GAM run on CdHg2S2Se [R3m] finished: calculated E_g = 0.00 eV
PET-OMat-S (machine-learned potential) run on Ag10Mn [C2/m] finished: lowest zone-center optical phonon frequency (negative if imaginary) = 68.19 cm-1
r²SCAN run on Mg3CdGeO6 [R3m] finished: formation enthalpy = -2.05 eV atom⁻¹
LDA run on Na2ScBiSe2S2 [P2/m], +1.5% biaxial strain in the (001) plane finished: lowest photon energy hν with α ≥ 10 μm⁻¹ = 2.194 eV, 589 nm reflectivity = 37.32 %, optical constant n at 589 nm = 4.122, extinction coefficient k at 589 nm = 0.260, optical constant n at 193 nm = 1.152, extinction coefficient k at 193 nm = 1.240
r2SCAN+rVV10 run on Bi2Ca2SeSr2 [I4/mmm] finished: formation enthalpy = -1.38 eV atom⁻¹
PBEsol run on KAlZr2O6 [Pmmm] finished: volume per atom = 14.3 Å³ per atom
SevenNet-l3i5 (machine-learned potential) run on Bi3Mg4O14Sb [C2/m] finished: volume per atom = 12.8 Å³ per atom
PBEsol run on Pt4Ag2InGa [P4/mmm] finished: calculated E_g = 0.00 eV
LDA run on CaHfN2 [Imma], C2/m order (remark: doubtful: it includes the strain energy of another functional's geometry) finished: formation enthalpy = -2.11 eV atom⁻¹
LDA run on Mo7Nb [P4/mmm] finished: density of states within about 0.2 eV of the Fermi energy = 0.556 states/eV per atom
r²SCAN run on B4CoFe4Pt3 [Amm2] finished: volume per atom = 10.5 Å³ per atom
HISS+SOC run on AlLaNi [C2/m] finished: volume per atom = 20.9 Å³ per atom